First-principles data

| Compound | Space group | Method | Remark | Excess enthalpy over a mechanical mixture of Cmmm BaSr3O4 and Cmmm BaCa3O4 [meV per atom] |
|---|---|---|---|---|
| BaSrCa2O4 | Cmmm | MACE-MPA-0 (machine-learned potential) | doubtful: the cell and its end members may not have kept one structure | 41.31 |